At the PBEsol level, Cu2GeSSe2 [Imm2] shows a near-Fermi-level density of states (DOS, window half-width ≈ 0.2 eV) of 0.184 states/eV per atom, a shear modulus (VRH average) of 28.84 GPa, a Young's modulus E in the Hill approximation of 76.66 GPa, a Voigt-Reuss-Hill Poisson ratio ν<sub>VRH</sub> of 0.329, an isotropic aggregate V<sub>P</sub> of 4.588 km s⁻¹ and a transverse sound velocity v<sub>t</sub> of the polycrystalline aggregate of 2.316 km s⁻¹.